CaAl2HfO6 [P4/mmm] was studied in r2SCAN meta-GGA, where its hole effective mass (harmonic mean over directions) equals 0.828 m_0.